First-principles data

Formula, Symmetry, System, Method, Remark, Substitution energy [eV]
kesterite Cu2ZnGeS4, -, "Cd_Ge center, 1 of 4 replaced", HSE, doubtful: it includes the strain energy of another functional's geometry, 1.68
Pb5Se2Te3, C2/m, "Li substituting for Pb (next to 6 Se), 1 in 15", GGA-PBEsol, -, -0.34
R-Nb2O5, -, "Se_O center (next to 3 Nb), 1 of 30 replaced", MACE-MPA-0 (machine-learned potential), -, 4.89
Ti3VO8, P2/m, "Cl_O center (site 4 of 4), 1 of 32 replaced", HSE, -, 2.45
K2Te3, Pnma, "S_Te center (6-fold site), 1 of 24 replaced", r2SCAN+D3(BJ), -, 0.12
ZrAu, P4/mmm, "Ag_Au center, 1 of 16 replaced", PET-MAD-S 1.6 (machine-learned potential), -, 0.98
Ti5Mo3, Pmm2, "Ta substituting for Ti (site 1 of 4), 1 in 20", HSE, -, -0.14
HfTaNbC3, P4mm, "Ti_Ta center (site 2 of 2), 1 of 8 replaced", r²SCAN, -, -0.81
NbCo2Cu, Fm-3m, "Ag_Cu center, 1 of 8 replaced", GGA-PBEsol, -, 0.90
anorpiment (As2S3), P-1, "Br substituting for S (site 5 of 6), 1 in 24", HSE06+D3(BJ), doubtful: it includes the strain energy of another functional's geometry, 0.56
GeSb4S7, P21/m, "P_S center (site 6 of 7), 1 of 28 replaced", HSE, doubtful: it includes the strain energy of another functional's geometry, 1.77
thortveitite-type In2Ge2O7, C2/m, "Li substituting for Ge, 1 in 6", MS-B86bl, doubtful: it includes the strain energy of another functional's geometry, 5.80
NiSi2, Fm-3m, "Cd_Si center, 1 of 32 replaced", HSE, doubtful, 0.57
Zr2BrCl5, Amm2, "S substituting for Br, 1 in 4", MS1, doubtful: it includes the strain energy of another functional's geometry, -0.11
Zr5Ge3N, P63/mcm, "P_N center, 1 of 4 replaced", r2SCAN+SOC, doubtful: it includes the strain energy of another functional's geometry, 1.49
Co2NiCu3Al6, Cm, "Pd substituting for Cu (site 2 of 3), 1 in 9", r²SCAN, doubtful, -1.11
Ta5Mo3, Pmm2, "W_Mo center (next to 2 Mo and 6 Ta), 1 of 12 replaced", HSE, -, 0.22
YPt6Ga, P4/mmm, "Zn_Ga center, 1 of 4 replaced", GGA-PBEsol, -, 0.45
NaLi2InF6, R3, "Mg_Li center (site 1 of 2), 1 of 8 replaced", HSE, -, 1.00
orthorhombic perovskite CaZrO3, -, "Ta_Ca center, 1 of 8 replaced", r²SCAN, -, 5.92
Ni6InSn, P4/mmm, "Fe_Ni center (next to 2 In, 8 Ni and 2 Sn), 1 of 24 replaced", GGA-PBEsol, -, 0.36
Ge5Si2C, Pm, "As_Ge center (site 3 of 5), 1 of 20 replaced", r²SCAN, "doubtful: a missing or small moment may come from starting with too little spin, or none", 0.42
WGe2, I4/mmm, "Hf_W center, 1 of 9 replaced", PET-OMAD-S (machine-learned potential), -, -0.97
ScPt2Ga7, Fmmm, "Sn_Ga center (12-fold site), 1 of 21 replaced", MS-PBEl, doubtful: it includes the strain energy of another functional's geometry, 0.39
MgLa2Ir3Ge4, C222, "Sb_Ge center (site 1 of 3), 1 of 12 replaced", HSE, -, 0.27
EuLaI4, C2/c, "Ti_Eu center, 1 of 4 replaced", r²SCAN, -, 3.49
rhombohedral LaAlO3, -, "Hf_Al center, 1 of 8 replaced", GGA-PBEsol, -, 1.76
hexagonal ZrO, P-62m, "Ag_Zr center (6-fold site), 1 of 18 replaced", HSE, -, 5.32
Sc10Sb3Te3, P-62m, "In_Sc center (next to 3 Sb, 2 Sc and 3 Te), 1 of 20 replaced", GGA-PBEsol, -, 1.73
K2WO3S, P-1, "P_S center, 1 of 4 replaced", HSE, -, 2.94
andalusite (Al2SiO5), -, "In_Al center (6-fold site), 1 of 8 replaced", mBEEF, doubtful: it includes the strain energy of another functional's geometry, 4.67
TiMo3Te8, Pmm2, "I_Te center (site 3 of 4), 1 of 16 replaced", PET-MAD-S 1.6 (machine-learned potential), doubtful: it includes the strain energy of another functional's geometry, -0.21